Computed values

Within PBE-D3(BJ), zeolitic SiO₂ (IZA code LAU) under 1 bar at 243 K is found to have a ΔE vs. quartz of 11.5 kJ/mol per T.